Computed values

1. Al3CuHfLu (R3m): r²SCAN maximum magnetic moment on an individual atom 0.24 μ_B, saturation magnetisation μ_0M_s 0.08 T, Fermi-level spin polarization magnitude 11 %
2. calcite-type scandium orthoborate, Be_B: r²SCAN, against HSE06's band edges defect acceptor level above the valence band edge 1.42 eV, deepest defect level measured from the nearest band edge 1.42 eV
3. CsSiAsTe (P-1): r²SCAN formation energy per atom -0.54 eV atom⁻¹
4. MgZn2In4Al3SnSbN12 (P1): r²SCAN shear elastic modulus 76 GPa, Young's modulus 197 GPa
5. FeGaAlSe4 (I-4), neutral Ga vacancy, Ga-rich: r²SCAN formation energy 2.69 eV
6. B2 LaMg (Pm-3m): r²SCAN formation energy per atom -0.13 eV atom⁻¹; vs experiment: formation enthalpy -4.3 kcal/mol (298 K)
7. LaRhAuSi (Cmcm): GGA-PBEsol incompressibility 124 GPa
8. PbSb (Cmcm): r²SCAN+rVV10 ρ_calc 8.81 g cm⁻³, ΔE vs. competing phases 105 meV atom⁻¹, cohesive energy of the solid 2.88 eV atom⁻¹, Fermi-level density of states 0.60 per eV per atom
9. V5O12 (P-1): r²SCAN+U calculated min. direct gap 0.24 eV
10. ZnS2 (zinc disulfide) (P-421m): HSE volume 24.4 Å3/atom
11. ScAl3N4 (I-42m): r²SCAN volume 11.4 Å3/atom
12. PdRa2O3 (Immm), (001)-oriented surface: r²SCAN+rVV10 E_vac − E_VBM 2.11 eV